First-principles data

Calculations on PdFeCl4 (I-4) with r²SCAN+rVV10 yield a largest on-site spin moment of 3.631 Bohr magnetons.
With DFT-r2SCAN, we obtain for a (100)-cut slab of Rb3NiO2 (~9 Å thick, outermost Rb replaced by Na) a largest on-site spin moment of 1.086 Bohr magnetons.
Calculations on the (111) surface of Co3Ni (Pm-3m) (6.0 Å film) with DFT-PBEsol yield a largest on-site spin moment of 1.795 Bohr magnetons.
Calculations on Rb2CoO3 (Cmce, orthorhombic) with DFT-r2SCAN (remark: not the ground state) yield a largest on-site spin moment of 3.019 Bohr magnetons.